HSE06 predicts that the complex formed by tungsten substituting for hafnium and strontium substituting for hafnium (W_{Hf}–Sr_{Hf}) in monoclinic HfO2 (space group P21/c, #14) (most stable geometry for each charge state) (remark: the supercell may bias an open shell's anisotropy; not checked against measurements) has a lowest principal value of the elastic dipole tensor for q = -1, EF = E_VBM (positive = expansive) of 5.7 eV, a middle principal elastic dipole moment at charge -1, Fermi level at VBM (sign convention: positive expands the crystal) of 10.7 eV and a largest elastic dipole eigenvalue at charge -1, Fermi energy at the valence-band maximum (positive if the lattice expands) of 16.4 eV.
r2SCAN predicts that the complex formed by manganese substituting for gallium and arsenic substituting for nitrogen (Mn_{Ga}–As_{N}) in GaN (most stable geometry for each charge state) (remark: not checked against measurements) has a lowest principal value of the elastic dipole tensor for q = -1, EF = E_VBM (positive = expansive) of 24.2 eV, a middle principal elastic dipole moment at charge -1, Fermi level at VBM (sign convention: positive expands the crystal) of 24.5 eV and a largest elastic dipole eigenvalue at charge -1, Fermi energy at the valence-band maximum (positive if the lattice expands) of 24.5 eV.